YCI in C2/m, wavelength: 633, thickness: 10
functional: PBEsol
b* value: -5
chroma in the L*a*b* color space: 13
solar-weighted absorptance of a planar surface: 61 %
light transmittance τv for a 10-nm-thick layer: 80 %
hyperbolic window width ΔE: 1.66 eV

MgFe2B2 in I4/mmm
functional: PBEsol
mass density: 5.36 g/cm^3
D(EF): 0.52 per eV per atom

BaNb2O5 in I-4m2
functional: r2SCAN
calculated bandgap energy: 0.00 eV

Ti3Te2 in I4/mmm
functional: r2SCAN+D4
mean atomic volume: 22.3 Å³/atom

LiMgCd in Cmcm
functional: r2SCAN
hyperbolic window width ΔE: 0.00 eV
chroma in the L*a*b* color space: 12
lightness L*: 82
colour coordinate a*: -3
b* value: -11
minimum plasma energy over polarizations: 6.35 eV

Ni7PdZn8 in P4/mmm, NSP calculation
functional: r2SCAN
mean atomic volume: 11.9 Å³/atom

LaVGe3 in P6_3/mmc
functional: r2SCAN
magnetization M: 0.00 μ_B/atom

LaSnH in Cmcm
functional: r2SCAN
mean atomic volume: 21.3 Å³/atom

Au4Sn5 in I4/m, wavelength: 633, thickness: 10
functional: PBEsol
average C_abs/V of a small sphere in water (λ = 700–1350 nm): 2.9 μm² per μm³
avg. imaginary dielectric constant from band-to-band transitions (800–2500 nm): 62.9

PbCrSe2 in Cmcm
functional: r2SCAN
magnetization M: 0.00 μ_B/atom

CsPd3HgO2 in R-3m
functional: r2SCAN
magnetization M: 0.00 μ_B/atom

TlCu2I3 in Cmcm
functional: r2SCAN+rVV10
mass density: 6.30 g/cm^3
E_hull (compound itself excluded from the hull): 32 meV atom⁻¹
cohesive energy Ec: 2.84 eV/atom

Bi3O2SCl3 in P4mm
functional: r2SCAN+rVV10
electron DOS mass: 1.04 mₑ
electron effective mass in the lightest direction: 0.19 mₑ
maximum directional electron effective mass: 40.18 mₑ
vertical energy gap from the conduction band edge to the next band up: 0.38 eV
m*_DOS,h: 0.94 mₑ
minimum eigenvalue of the hole effective-mass tensor: 0.13 mₑ

Nb2BP2O10(PO4) in P1
functional: r2SCAN
magnetization M: 0.00 μ_B/atom

alpha-Hg2MoO4
functional: r2SCAN+rVV10
mean atomic volume: 16.1 Å³/atom

CdTi3N2 in P6_3/mmc
functional: r2SCAN
mass density: 6.19 g/cm^3
E_hull (compound itself excluded from the hull): 20 meV atom⁻¹
cohesive energy Ec: 5.50 eV/atom
D(EF): 0.31 per eV per atom